Computed values

DFT-PBEsol predicts that t-Hf0.5Zr0.5O2:Cr (P42/nmc) with 6.25% Cr on the cation sublattice and 1.56% charge-compensating V_O on the O sublattice (fully relaxed Hf15Zr15Cr2O63 supercell, one special quasi-random structure) (remark: not checked against measurements; the tetragonal cell is distorted, and is tetragonal only on average) has a shortest pseudocubic lattice parameter of 5.057 Å, a pseudocubic lattice parameter bpc, with apc ≤ bpc ≤ cpc of 5.078 Å and a longest pseudocubic axis of 5.178 Å.